Computed values

CaYPd6 (space group P-6m2), neutral H interstitial, 24-atom cell, from the pure elements by SOGGA (remark: doubtful: it includes the strain energy of another functional's geometry) -> defect formation energy -0.9 eV
Zr4Ta2NbVGe4 (space group C2/m) by MS-PBEl -> N(E) within ~0.4 eV of E_F 0.541 states/eV per atom
RhLaSi2 (space group P2_1/m) by r²SCAN+SOC (remark: doubtful: it includes the strain energy of another functional's geometry) -> enthalpy of formation -1.0 eV atom⁻¹
In5N4P (space group R3m), (11-20) surface plane, t_film = 5.4 Å by LDA -> surface energy per unit area 1.2 J/m²
BaSiF6 (space group R-3m), (11-20) surface, 7.2 Å film by LDA -> calculated band gap 7.3 eV
CaO3, (010)-oriented film, ca. 9 Å thick, outermost oxygen exchanged for selenium by HSE12s -> calculated band gap 3.0 eV
Hf3S3Se2Te (space group R3), sheet, 2 layers by LDA -> calculated minimum direct band gap 1.102 eV
ScPS4 (space group P-1), sheet, 2 layers by rVV10 -> cleavage energy 0.3 J/m²